Simulation summary

With r2SCAN+rVV10, we obtain for the 8-formula-unit BaTiO3 perovskite supercell with 2 Zr substituted for Ti (one quasi-random cell, stress-free, space group Cm, pseudocubic axes a ≤ b ≤ c) (remark: this method missed its lab check; the cell is polar, so this may be a frozen ferroelectric's response) a frequency of the a-polarised soft phonon of 165 cm⁻¹, a soft-mode wavenumber along b of 165 cm⁻¹, a soft-mode frequency (E ∥ c) of 166 cm⁻¹, a relative contribution of the soft mode to the lattice dielectric constant along a of 0.11, a soft-mode fraction of the ionic dielectric tensor component ε_ion,bb of 0.11 and a ratio of the soft-mode dielectric strength to the ionic permittivity along c of 0.21.

Calculations on the reaction BuSH → C4H9S* + H* (by C-H scission; BuSH = butanethiol) on bare TiC(100) slab (1.21 nm² cell, gas at 10 Pa) with transition-state theory on r2SCAN+rVV10 (remark: this method missed its lab check on sticking probabilities; with estimated vibrations) yield a log10 of the prefactor of the reaction from the adsorbed state in s⁻¹ at 250 °C of 12.6 and a common logarithm of the forward reaction rate coefficient (per second, from the adsorbed state) at 250 °C of 2.2.

Calculations on a P atom occupying a Si lattice site adjacent to an O interstitial defect in 4H-SiC (space group P6_3mc, no. 186) (4H polytype, charge +1, on the Si site with 4 C at 1.88 to 1.89 Å and the C site with 4 Si at 1.88 to 1.90 Å, atom: P with 4 C at 1.78 to 1.82 Å, part of the defect) with r²SCAN yield a net Bader charge on P in the ground state of 2.42 e.

With harmonic transition-state theory on r2SCAN+rVV10//rev-vdW-DF2, we obtain for the dissociation of adsorbed TiCl3 into adsorbed TiCl2 and adsorbed Cl on the Si-terminated (021) surface of C49-TiSi2 (indexed with a < c < b) (remark: the same calculation in rev-vdW-DF2 missed its lab check on barriers; the surface itself rearranges) a log10(k1/s⁻¹), forward step, T = 200 °C of 7.3, a log10(k1/s⁻¹), forward step, T = 300 °C of 8.3, a log10(k1/s⁻¹), forward step, T = 400 °C of 9.0 and a log10 kb (s⁻¹ per site, unit coverages) at 300 °C of 6.3.

Calculations on the reaction CH3CH* → CH3* + CH* on Mo/N-terminated β-Mo2N(001) with RPBE//rev-vdW-DF2 yield a transition-state energy relative to the adsorbed reactant of 0.61 eV.

With HSE, we obtain for a Fe interstitial defect adjacent to a H interstitial defect in Si (charge 0, spin 3/2, about Cs symmetry, nucleus: Si with 1 H at 1.58 Å, 3 Si at 2.32 to 2.39 Å and 1 Fe at 2.39 Å, 2.39 Å from the atom with the most spin) a local spin population from Voronoi analysis of 0.019 electrons, a s contribution to the site's PAW-sphere spin magnetisation of 0.002 electrons, an integrated p spin density inside the atomic PAW sphere of 0.007 electrons and a d-projected spin magnetization within the atom's PAW sphere of -0.002 electrons.

Calculations on La3RuI3 (space group P2_1/m, no. 11) (r2SCAN structure, axes b < a < c) with PBEsol + Boltzmann transport with a constant mean free path (remark: the same calculation in r2SCAN missed its lab check; without dispersion, so weakly bound layers or chains may lie too far apart; its Fermi surface is small, so slight doping could change this greatly; it has a gap, or nearly one, in some functional, so may be no metal; so anisotropic that a polycrystal's value can lie far from the mean) yield an apparent Hall density at T = 295 K based on the magnitude of the average RH of 0.0216 ×10²² cm⁻³ and a carrier Hall mobility normalised to a mean free path of 1 nm at 295 K of 17.0 cm²/Vs.

Calculations on a suspended (110)-oriented film, 1.12 nm in thickness, of Mo (space group Im-3m, no. 229) (5 atomic layers, with 7.1 N atoms/nm² adsorbed in an ordered layer on the top face) with r²SCAN yield a perpendicular offset Δz of N above the highest-lying atom of the film of 1.02 Å and a d_min(N_ads–Mo) of 1.94 Å.

With rev-vdW-DF2//r2SCAN+rVV10, we obtain for the reaction Zr* + F* + Al(CH3)3(g) → Zr(CH3)* + AlF(CH3)2(g) at the added Zr atom (originally bonded to 6 F) on β-ZrF4(100) + 1 ZrF4 unit (1.54 nm² cell) (remark: not checked against measurements) a ligand-uptake reaction energy of 0.26 eV.

With r2SCAN+rVV10, we obtain for the reaction HBr(g) → Br(surface) + 1/2 H2(g) on Al(111) surface carrying 4.8 adsorbed bromine atoms per nm², with no termination before adsorption (0.83 nm² cell) (remark: this method missed its lab check; a rebuilt layer, which a real surface needn't reach) an average reaction energy from zero to this coverage of -1.37 eV.

With LDA, we obtain for Be-substituted rocksalt MgO (1 Be_Mg per 16-f.u. cell) ((001) film clamped to the lattice of NbN, space group Cm, pseudocubic axes a ≤ b) (remark: the same calculation in r2SCAN+rVV10 missed its lab check; r2SCAN+rVV10 missed a lab check of how strain shifts anatase's soft mode) a frequency of the a-polarised soft phonon of 227 cm⁻¹, a soft-mode wavenumber along b of 227 cm⁻¹, a soft-mode frequency (E ∥ c) of 531 cm⁻¹, a relative contribution of the soft mode to the lattice dielectric constant along a of 0.10, a soft-mode fraction of the ionic dielectric tensor component ε_ion,bb of 0.10 and a ratio of the soft-mode dielectric strength to the ionic permittivity along c of 0.19.

Calculations on the mean line of the regular Zr atoms inside the orthorhombic Hf0.5Zr0.5O2 in a stack of interface model of orthorhombic Hf0.5Zr0.5O2(100) on a-Al2O3 with r2SCAN ΔSCF on HSE06 geometries (remark: one small model of the interface; the alloy is an ordered stand-in) yield a difference of the Zr 3d binding energy from that of gaseous ZrF4 (the solid's counted from the valence band maximum of orthorhombic Hf0.5Zr0.5O2, and the gas's from the vacuum level) of -11.12 eV.

Calculations on a C atom occupying a Si lattice site in β-Si3N4 (charge -3, spin 1/2, about C1 symmetry, nucleus: N with 1 C at 1.45 Å and 2 Si at 1.74 Å, 1.45 Å from the atom with the most spin) with HSE (remark: this charge is never the stable one) yield an integrated p spin density inside the atomic PAW sphere of 0.030 electrons.

Calculations on a P interstitial defect in zircon-type HfSiO4 (in the lowest form on its migration path) with HSE (remark: not checked against measurements) yield a lowest principal value of the elastic dipole tensor for q = -1, EF = E_VBM (positive = expansive) of 10.0 eV, a middle principal elastic dipole moment at charge -1, Fermi level at VBM (sign convention: positive expands the crystal) of 22.0 eV and a most positive principal value of the elastic dipole tensor for charge state -1, Fermi level pinned at the VBM (positive for an expansive defect) of 36.4 eV.

Calculations on an O atom (bonded to 1 In and 2 Zn; to 1 In and 3 Zn without the defect; 2.16 Å from the defect) at an O vacancy (charge +2; the missing O was bonded to 4 Zn; nearest metals Zn at 1.9 Å, Zn at 2.3 Å, Zn at 2.3 Å, Zn at 2.6 Å and Zn at 3.1 Å) in amorphous In-Zn oxide (In:Zn = 1:5) with r²SCAN (remark: such values missed their lab check; a learned potential made the glass) yield a ¹⁷O C_Q of 3.55 MHz and a η (EFG) of 0.06.

Calculations on the reaction C4H7O2* + H* → C3H8 + CO2* at a full inhibitor layer of butanoic acid (bound by nPrCOOH + OH* → C4H7O2* + H2O; 5.0 per nm²) on a-HfO2 (6.7 OH/nm²) (1.19 nm² cell) with transition-state theory on HSE06-D3(BJ)//r2SCAN+rVV10 (remark: r2SCAN+rVV10 missed its lab check on layers' densities and losses; a product that is written as adsorbed lies loose; one patch of a glass that a learned potential made; other bonds change too; the loss may only thin the layer; with estimated vibrations) yield a lg(r_net / s⁻¹) per site, competing pathways excluded, T = 150 °C of -25.8, a lg(r_net / s⁻¹) per site, competing pathways excluded, T = 250 °C of -18.3, a lg(r_net / s⁻¹) per site, competing pathways excluded, T = 350 °C of -13.2 and a lg(r_net / s⁻¹) per site, competing pathways excluded, T = 450 °C of -9.5.